First-principles data

Formula; Case; Method; Remark; Initial-state part of the N 1s shift (relative to N bonded to 2 C in gaseous imidazole, after adding the adsorbate-free surface's work function) [eV]
bare TiN(100) surface; N atom (bonded to 2 C, and to Ti of the surface) of intact adsorbed imidazole, adsorbed at a surface density of 0.86 × 10¹⁴ per cm²; r2SCAN ΔSCF on r2SCAN+rVV10 geometries; not checked against measurements; 1.65